DFT results

Task: estimate the PW6B95-D3(BJ)//ωB97X-D3(BJ) result for the gas-phase proton-transfer reaction Al(NH2)2F + NH3 → Al(NH2)3 + HF.
Answer: heat of reaction ΔH at 298 K 104.9 kJ/mol

Q: What does DD-r2SCAN give for Mo(In)–v(In) in bixbyite In2O3 (first In site 6-coordinate by O, mean 2.19 Å, second In site 6-coordinate by O, mean 2.19 Å, spin-only moments 1 μB (charge +3) and 0 μB (charge +2)) (remark: one charge is never the lowest (negative U); from an extrapolated curve; such barriers missed their lab check, and real ones can be far lower)?
A: The Eb,n (classical, CC diagram, q = +3 before capture) is 0.00 eV.

Q: What does ωB97M-V/SMD//B3LYP-D4 with no outer waters give for [Zr(C6H5O)(OH)(H2O)6]²⁺ in aqueous solution (dodecahedral, singlet, ligand bound by 1 phenolic O; ligand, in any protonation state: phenolate)?
A: The highest occupied molecular orbital (HOMO) energy is -8.618 eV, the LUMO level (possibly a diffuse orbital) is 0.400 eV, the continuum solvation energy is -890.0 kJ/mol and the dipole moment about the center of mass is 16.26 D.

Task: estimate the DD-PBE0 on HSE06 geometries result for Bi(Si)–S(Si) in diamond cubic Si (charge 0, spin 1/2, about Cs symmetry, nucleus: Bi with 3 Si at 2.62 Å, part of the defect, 3.82 Å from the atom with the most spin) (remark: probably depends on the cell's size; rough, as it's sensitive to the k-mesh; the isotropic part lacks core polarization).
Answer: Fermi contact hyperfine coupling of ²⁰⁹Bi 460 MHz and b for ²⁰⁹Bi (A∥ = a + 2b) 0.76 MHz

Q: What does optB88-vdW on rev-vdW-DF2 geometries give for an ordered monolayer of the carboxylic acid C7HF5O2 (R-COOH → RCOO* + ½ H2, R = pentafluorophenyl) on clean rhodium (111) surface (remark: this kind of calculation missed its lab check)?
A: The most stable coverage by energy per molecule (among 2.68, 3.22 and 4.02) is 4.02 molecules/nm².

Task: estimate the r2SCAN on HSE06 geometries result for interstitial Ir in β-Si3N4 [P63/m] (charge +1, spin 1, about S6 symmetry, nucleus: N with 3 Si at 1.73 to 1.74 Å, 3.29 Å from the atom with the most spin, mean of 6 alike).
Answer: ¹⁴N nuclear quadrupole coupling constant -2.36 MHz and Voronoi atomic spin population ρ -0.003 electrons

Task: estimate the rev-vdW-DF2 result for the band of the bend of OH bonded to Si (mixed with the antisymmetric Si-O stretch of O bonded to two Si; the lower in wavenumber of 2 such; one mode per cell) at the reacting site before the step O-H* + O-SiMe2(NMe2)* → (O)2SiMe2* + HNMe2 (earlier: SiMe2(NMe2)2 binds at O-H and loses NMe2 as HNMe2) on OH-terminated amorphous SiO2 (4.1 OH nm⁻²) (1.5 nm² supercell) (remark: such values missed their lab check in r2SCAN+rVV10; one small patch, and a learned potential made the glass).
Answer: harmonic normal-mode frequency 1104 1/cm

Task: estimate the HSE06 on r2SCAN geometries result for an In atom (bonded to 6 O; 3.15 Å from the defect) at interstitial H (charge +1; as a hydroxyl; nearest metals Zn at 2.2 Å, Zn at 2.5 Å, In at 2.6 Å, In at 2.6 Å and In at 2.8 Å) in non-crystalline In-Zn oxide of metal composition In:Zn = 1:2 (remark: such values missed their lab check, which had only other elements; a learned potential made the glass).
Answer: indium-115 quadrupolar coupling C_Q 132 MHz

Task: estimate the PBEsol + Landauer transport result for Co substituting for Si at the (101) twin boundary in C54 TiSi2 (2.49 solute atoms per nm², with a the shortest axis and c the longest) (remark: the same calculation in r2SCAN missed its lab check on pure metals' clean boundaries; the functionals differ widely on the added resistance; what a magnetic solute adds depends strongly on the functional; the functionals differ on the solute's moment; may not be converged).
Answer: change in specific resistance relative to the clean grain boundary 0.121 fΩ m², areal resistance 1.09 fΩ m², 1 − T̄ (T̄ = mean electron transmission probability) 41.2 % and G/A (Landauer) 0.3776 ×10¹⁵ S/m²

Q: What does r2SCAN+rVV10 give for an N atom (bonded to 2 H and N, and to Hf of the surface) of intact adsorbed N2H4 on OH-terminated m-HfO2(001) (7.6 bridging OH nm⁻²) (adsorbate coverage of 0.95 per nm²)?
A: The N–H bond length is 1.02 Å, the d(N–N) is 1.44 Å, the nitrogen–hafnium bond distance to the surface is 2.47 Å and the height above the topmost non-hydrogen atom of the adsorbate-free surface is 0.9 Å.

Q: What does transition-state theory on PBEsol with r2SCAN+rVV10's prefactor give for a single Au adatom on monolayer MoSe2 (remark: the same calculation in r2SCAN+rVV10 missed its lab check on barriers; the search for paths was incomplete; only a scale, as the barrier is under 3 kT)?
A: The surface-diffusion hop rate per path, lowest-barrier direction, 100 °C is 1.1e+10 s⁻¹, the surface-diffusion hop rate per path, lowest-barrier direction, 250 °C is 2.5e+10 s⁻¹ and the surface-diffusion hop rate per path, lowest-barrier direction, 400 °C is 4e+10 s⁻¹.

Task: estimate the r2SCAN meta-GGA result for the 18 O atoms (those within 4 Å of the defect) at an O vacancy with one H 3.0 Å away (charge -1; as H on metal; the missing O was bonded to 1 In, 1 Ga and 1 Zn; the metals nearest to the vacant site are Zn at 1.6 Å, In at 2.0 Å, Ga at 2.5 Å, Zn at 3.1 Å and Zn at 3.5 Å) in amorphous InGaZnO4 (cooled at 270 K/ps) (remark: not checked against measurements; a learned potential made the glass; it may ionize in a larger cell; metals trap two of the electrons, and in HSE06 such forms are almost never as stable as charge +1; includes a lasting rearrangement of the glass; without the cell's charged background, about 0.2 eV higher per unit of positive charge).
Answer: mean initial-state ΔEB(O 1s) relative to the same atoms with no defect 0.05 eV

Task: estimate the HISS result for S(N)–v(Ga) in α-GaN (net magnetization 1 μB (q = -1), 0 μB (q = -2)) (remark: such values missed their lab check).
Answer: lattice relaxation energy in charge state -1, starting from the relaxed structure of charge state -2 0.69 eV, Huang-Rhys parameter for charge state -1, from the relaxed geometry of charge state -2 15, effective mode energy in charge state -1, one-dimensional -1/-2 configuration coordinate 39 meV, lattice relaxation energy in charge state -2, starting from the relaxed structure of charge state -1 0.72 eV, Huang-Rhys parameter for charge state -2, from the relaxed geometry of charge state -1 15 and effective mode energy in charge state -2, one-dimensional -1/-2 configuration coordinate 43 meV

Task: estimate the PBEsol on r2SCAN geometries result for Na diffusion by exchange with a vacancy in tetragonal Ti2N [P4_2/mnm] (Ti-site species + V_Ti pair, chemical-potential range cut off by elemental precipitation or spontaneous vacancies, stability against other compounds not imposed) (remark: the same calculation in r2SCAN missed its lab check; diffusion in real samples may be far faster).
Answer: activation energy for diffusion including vacancy formation in the titanium-rich limit 6.11 eV and activation energy for diffusion including vacancy formation in the nitrogen-rich limit 3.90 eV

Q: What does r2SCAN+rVV10//rev-vdW-DF2 give for the reaction Hf(NH3)I3* → HfI3* + NH3* on Hf/N-terminated HfN(100) (remark: the same calculation in rev-vdW-DF2 missed its lab check)?
A: The energy barrier for the surface reaction from the adsorbed initial state is 0.57 eV.

Task: estimate the HSE06 on r2SCAN geometries result for a Zn atom (bonded to 4 O; 3.68 Å from the defect) at an O vacancy holding one H (charge +1; as H on metal; the missing O was bonded to 3 In and 1 Zn; nearest metals In at 1.8 Å, Zn at 2.0 Å, In at 2.2 Å, Ga at 3.5 Å and Zn at 3.7 Å) in amorphous 2:1:2 indium-gallium-zinc oxide (remark: such values missed their lab check; a learned potential made the glass; includes a lasting rearrangement of the glass).
Answer: ⁶⁷Zn NMR quadrupolar coupling parameter C_Q -16.4 MHz